First-principles data

- hexagonal Al$_{5}$W intermetallic (P6$_{3}$22), $\mathrm{W_{Al}}$, Wyckoff position 2b (Al): PBEsol + defect scattering theory (remark: not checked against measurements; only the initial slope, as a whole at.% may add far less) residual resistivity in the dilute limit (averaged over directions) 55.3 μΩ cm per at.%
- SiH2N(C(CH3)(NCH(CH3)2))(CH(CH3)2) adsorbed on Si-terminated NiSi2(111): optB88-vdW//rev-vdW-DF2 (remark: the same calculation in rev-vdW-DF2 missed its lab check) formation energy (against CH4(g), NH3(g), SiH4(g) and H2(g)) 4.81 eV